{"compound": "the aqueous cleavage of the Al-O bond of Al(OH)2(H2O)-OAl(OH)2(H2O) (a cluster model of Al2O3) by HO2⁻ (keeping its O-O bond)", "system": "3 further explicit waters, etchant at 1 mol/L, a path on which the metal first binds the new group", "method": "ωB97M-V/SMD//B3LYP-D4", "remark": "this method missed its lab check; the metal has fewer neighbors than in many solids, so may react far more easily than its film; the metal may hold too few waters; ωB97M-V's barriers on metals are below measured ones; forms with a further bridge, which can be much lower, were left out", "Gibbs energy barrier at 25 °C (largest rise from the reactants or any minimum reached first) [kJ/mol]": 49.1, "log10 of the Eyring rate per bond in s⁻¹ (25 °C, 1 mol/L of etchant)": 4.2}
{"compound": "Al0.67Sc0.33N (wurtzite), Hf content 6.25% of cation sites, compensating cation vacancies 2.08% of cation sites", "system": "σ = 0, Al28Sc16Hf3N48 SQS (one configuration), homogeneous P reversal, wurtzite → h-BN-like → inverted wurtzite", "method": "DFT-PBEsol", "remark": "not checked against measurements", "switching barrier [meV per formula unit]": 31.0, "energy of the reversed state relative to the start, with the dopants left in place [meV per formula unit]": 4.3, "spontaneous polarization (half the charge switched along c) [μC/cm²]": 88.5}
{"compound": "clean AlN(10-10)", "system": "Br atom (bonded to H, and to Al of the surface) of intact adsorbed HBr, adsorbate coverage of 1.08 per nm²", "method": "r2SCAN ΔSCF on r2SCAN+rVV10 geometries", "remark": "its lab check passed, but had no case like this; at best metastable, as a reacted form is lower", "core-level Br 3d5/2 binding energy (from the vacuum level of the adsorbate-free surface, calibrated to one measured line) [eV]": 76.83}
{"compound": "SiC (silicon carbide)", "space_group": "No. 186", "system": "stacking fault denoted (4,1) in Zhdanov's notation, lying in the (0001) plane, 4H polytype, Zhdanov notation read towards the Si face", "method": "DFT (r2SCAN)", "remark": "not checked against measurements", "fault energy [mJ/m²]": 15.5}
{"compound": "OSG (SiCOH) with two methyl groups per three Si atoms (modeled as Si27C18O45H54)", "system": "reaction Si-CH3 + HBr → Si-Br + CH4 of one molecule with one Si-CH3 bond, attack on Si bonded to 3 O and 1 C, cleaving one typical 1.84 Å bond to C that carries 3 H and 1 Si, at 110°, 112° and 112° to that bond", "method": "r2SCAN on r2SCAN+rVV10 geometries", "remark": "the same calculation in r2SCAN+rVV10 missed its lab check on reaction energies; the glass is a bond-switching model", "reaction energy (from the free gas and the empty glass, with the by-product removed to the gas, negative if favourable) [eV]": -0.97}
{"compound": "m-hafnia", "system": "arsenic dopant on an oxygen site, substitutional on Wyckoff letter e (multiplicity 4), CN(Hf) = 3, CN(O) = 1, overall mean neighbour distance 2.19 Å", "method": "r2SCAN with HSE06 band edges", "remark": "such peaks were too low in GaN; this method missed its lab check on levels", "emission peak if radiative (hole capture at charge -1) [eV]": 2.45}
{"compound": "amorphous In-Ga-Zn-O (In:Ga:Zn = 1:3:2)", "system": "O atom (neighbours Ga at 1.88 Å (which has 3 O), Ga at 1.96 Å (4 O), In at 2.24 Å (6 O), In at 2.43 Å (6 O); 2.19 Å from the defect) at an O vacancy holding one H (charge +1; as H on metal; the missing O was bonded to 2 Ga and 1 Zn; nearest metals Ga at 1.7 Å, Zn at 1.9 Å, Ga at 2.1 Å, Ga at 2.9 Å and In at 3.5 Å)", "method": "r2SCAN ΔSCF", "remark": "not checked against measurements; a learned potential made the glass; without the cell's charged background, about 0.2 eV higher per unit of positive charge", "core-level O 1s binding-energy shift (relative to its element's mean in the defect-free film) [eV]": 0.56}
{"compound": "amorphous gallium-zinc oxide (1:1 Ga:Zn)", "system": "Zn atom (bonded to 4 O at 1.90 to 2.07 Å), defect-free quenched configuration #1", "method": "DFT (r2SCAN)", "remark": "such values missed their lab check; a learned potential made the glass", "quadrupole coupling C_Q of ⁶⁷Zn [MHz]": -24.9, "field-gradient asymmetry η": 0.38}
{"compound": "reaction Ru(dmbd)* → Ru(CH3C(CH)C(CH2)CH3)* + H* on Ru(0001)", "system": "dmbd: 2,3-dimethylbutadiene", "method": "harmonic transition-state theory on optB88-vdW//rev-vdW-DF2", "remark": "the same calculation in rev-vdW-DF2 missed its lab check on barriers", "log10 of the forward rate constant in s⁻¹ (200 °C)": 7.8, "log10 of the forward rate constant in s⁻¹ (300 °C)": 8.5, "log10 of the forward rate constant in s⁻¹ (400 °C)": 9.0, "log10 of the backward rate constant in s⁻¹ (300 °C, per site at unit coverages)": 7.9}
{"compound": "O interstitial in amorphous In-Ga-O (In:Ga = 1:2)", "system": "where the defect of charge 0 is a peroxide species, first O coordinated to Ga at 1.95 Å and In at 2.25 Å, second to Ga at 1.97 Å and In at 2.30 Å, EF at the bottom of the conduction band, with respect to 1/2 O2", "method": "DFT (r2SCAN)", "remark": "a learned potential made the glass; not checked against measurements, and a related check on crystals missed; a single hole may be bound too weakly; one site in one model; includes a lasting rearrangement of the glass; a lower form of another sort isn't counted", "formation energy (charge -1) [eV]": 0.03}
{"compound": "amorphous In-Ga-Zn-O (In:Ga:Zn = 2:1:2)", "system": "O atom (bonded to 3 In and 1 Ga; 2.62 Å from the defect) at interstitial H (charge -1; as H on metal; nearest metals In at 1.9 Å, In at 2.0 Å, Zn at 3.1 Å, Zn at 3.2 Å and In at 3.3 Å)", "method": "DFT (r2SCAN)", "remark": "such values missed their lab check; a learned potential made the glass; the structure isn't a minimum in HSE06; usually not the lowest form at this charge", "quadrupole coupling C_Q of ¹⁷O [MHz]": 1.62, "field-gradient asymmetry η": 0.61}
{"compound": "SrNi5P3 (strontium nickel phosphide)", "space_group": "No. 63", "system": "DFT-r2SCAN optimised structure, a0 < c0 < b0", "method": "hybrid DFT (HSE06)", "product ρλ of resistivity and mean free path (constant mean free path, along a) [×10⁻¹⁶ Ω m²]": 16.1, "product ρλ of resistivity and mean free path (constant mean free path, along b) [×10⁻¹⁶ Ω m²]": 34.7, "product ρλ of resistivity and mean free path (constant mean free path, along c) [×10⁻¹⁶ Ω m²]": 23.7, "product ρλ of resistivity and mean free path (constant mean free path, from the conductivity's mean over directions) [×10⁻¹⁶ Ω m²]": 22.5}